Calculated properties

A surface O atom (bonded to Si, and to C of the adsorbate; 1.8 Å below the adsorbate-free surface's top heavy atom) beside reacted C2H4 (inserted into a surface Si-O bond) on dried amorphous SiO2, with strained, exposed Si and 1.4 free OH per nm² (coverage 0.69 per nm²) was studied in r2SCAN+rVV10 (remark: one small patch, and a learned potential made the glass; the surface is metastable, as it has a lower form; other products may be lower), where its internuclear distance of the oxygen-silicon bond equals 1.63 Å and its d(O–C_ads) equals 1.44 Å.